Computed values

FeCuGa2 [No. 123], +2.4% strain along [001], no Poisson relaxation by PBEsol → net moment 0.41 μB/atom